SevenNet-0 (machine-learned potential) gives tetragonal FeCoNi in I4mm (biaxially strained by +1% in the (100) plane) an energy difference ΔE with respect to the unstrained lattice of 1.034 meV/atom and a mean in-plane stress σ_∥ (positive = tensile) of 1.480 GPa.
SCAN predicts that trigonal K₂PtC₂ in P-3m1 ([11-20], [1-100] shear strain component = +3.6%) has an energy difference ΔE with respect to the unstrained lattice of 1.062 meV/atom and a σ_shear of 0.429 GPa.
MACE-MPA-0 (machine-learned potential) predicts that Co2Au2In3Al3 in Pm (-1.2% biaxial strain in the (001) plane) has an energy difference ΔE with respect to the unstrained lattice of 2.637 meV/atom and a mean in-plane stress σ_∥ (positive = tensile) of -1.976 GPa.
rigid-ion Morse (force field) predicts that clinopyroxene CaMgSi₂O₆ (biaxially strained by -2% in the (001) plane) has an energy difference ΔE with respect to the unstrained lattice of 5.775 meV/atom and a mean in-plane stress σ_∥ (positive = tensile) of -4.392 GPa.
Stillinger-Weber (force field) gives monoclinic Cd₂HgZnSe₄ in Cm (biaxially strained by +1% in the (001) plane) an energy difference ΔE with respect to the unstrained lattice of 1.575 meV/atom and a mean in-plane stress σ_∥ (positive = tensile) of 0.956 GPa.
GFN1-xTB (tight binding) gives rhombohedral Ti₄CN₃ in R-3m (-4.5% biaxial (0001) strain at constant perpendicular cell length) an energy difference ΔE with respect to the unstrained lattice of 72.55 meV/atom and a mean in-plane stress σ_∥ (positive = tensile) of -31.08 GPa.
PET-MAD-S 1.6 (machine-learned potential) predicts that Ag2PbSnS4 in C2/m (+0.8% uniaxial strain along [100]) has an energy difference ΔE with respect to the unstrained lattice of 0.197 meV/atom and a uniaxial stress (+ tensile, − compressive) of 0.378 GPa.
LDA predicts that monoclinic In₃AlAs₄ in Cm ([001], [010] shear strain component = +0.75%) has an energy difference ΔE with respect to the unstrained lattice of 0.155 meV/atom and a σ_shear of 0.259 GPa.
PET-OMat-S (machine-learned potential) predicts that CrB in Cmcm (-1% uniaxial strain along [010]) has an energy difference ΔE with respect to the unstrained lattice of 1.485 meV/atom and a uniaxial stress (+ tensile, − compressive) of -5.600 GPa.
PET-MAD-S 1.6 (machine-learned potential) gives a sheet of PbHgSe2 (+0.75% biaxial strain in its plane) an energy difference ΔE with respect to the unstrained lattice of 0.862 meV/atom and an average in-plane stress (tensile positive) of 0.449 N/m.
PBE gives orthorhombic TlIn₃SbBi₃ in Amm2 (biaxially strained by +1.5% in the (001) plane) an energy difference ΔE with respect to the unstrained lattice of 2.329 meV/atom and a mean in-plane stress σ_∥ (positive = tensile) of 0.709 GPa.
GFN1-xTB (tight binding) gives trigonal SnSi₄C₅ in P3m1 (biaxially strained by +0.8% in the (0001) plane) an energy difference ΔE with respect to the unstrained lattice of 2.272 meV/atom and a mean in-plane stress σ_∥ (positive = tensile) of 3.850 GPa.
PBEsol gives YbH2 in Pnma (+2% uniaxial strain along [100], other dimensions held) (remark: 4f levels left out) an energy difference ΔE with respect to the unstrained lattice of 0.959 meV/atom.
PBE gives pre-perovskite PbTiO₃ in I4/m (biaxially strained by +3% in the (001) plane) an energy difference ΔE with respect to the unstrained lattice of 5.220 meV/atom and a mean in-plane stress σ_∥ (positive = tensile) of 1.966 GPa.
PBEsol gives Sn2Ge5Si in P3m1 (-0.8% biaxial strain in the (0001) plane) (remark: doubtful) an energy difference ΔE with respect to the unstrained lattice of 1.689 meV/atom.
PBEsol predicts that Ag2LiCl2Br in P3m1 (+3% biaxial strain in the (0001) plane, other dimensions held) has an energy difference ΔE with respect to the unstrained lattice of 8.903 meV/atom and a mean in-plane stress σ_∥ (positive = tensile) of 2.346 GPa.
PET-MAD-S 1.6 (machine-learned potential) gives Ag11CuSn4 in Pmm2 (+2.4% biaxial strain in the (001) plane) an energy difference ΔE with respect to the unstrained lattice of 5.486 meV/atom and a mean in-plane stress σ_∥ (positive = tensile) of 1.867 GPa.
CHGNet 0.3.0+D3(BJ) (machine-learned potential) predicts that SiO2 in C2 (-2% biaxial strain in the (001) plane) has an energy difference ΔE with respect to the unstrained lattice of 4.181 meV/atom and a mean in-plane stress σ_∥ (positive = tensile) of -1.969 GPa.
PBE predicts that a sheet of Ta3S5Te (+1% biaxial strain in its plane) has an energy difference ΔE with respect to the unstrained lattice of 2.153 meV/atom and an average in-plane stress (tensile positive) of 1.055 N/m.
r²SCAN predicts that monoclinic GeSi₁₁ in Cm (-2.4% biaxial (001) strain at constant perpendicular cell length) (remark: doubtful) has an energy difference ΔE with respect to the unstrained lattice of 17.98 meV/atom.
PET-MAD-S 1.6 (machine-learned potential) predicts that monoclinic Pt₂IrNiSi₄ in Pm ([001] axis strained uniaxially by +1.5%) has an energy difference ΔE with respect to the unstrained lattice of 1.949 meV/atom and a uniaxial stress (+ tensile, − compressive) of 2.923 GPa.
SevenNet-l3i5+D3(BJ) (machine-learned potential) predicts that rhombohedral Bi₂SSeTe in R3m (biaxially strained by -1% in the (0001) plane) has an energy difference ΔE with respect to the unstrained lattice of 1.110 meV/atom and a mean in-plane stress σ_∥ (positive = tensile) of -0.621 GPa.
PBEsol gives cubic diamond (C) (biaxially strained by +1.2% in the (001) plane) an energy difference ΔE with respect to the unstrained lattice of 4.287 meV/atom and a mean in-plane stress σ_∥ (positive = tensile) of 13.53 GPa.
rigid-ion Morse (force field) predicts that GeSi3O8 in Cmmm (+1.5% biaxial strain in the (010) plane) has an energy difference ΔE with respect to the unstrained lattice of 7.891 meV/atom and a mean in-plane stress σ_∥ (positive = tensile) of 9.513 GPa.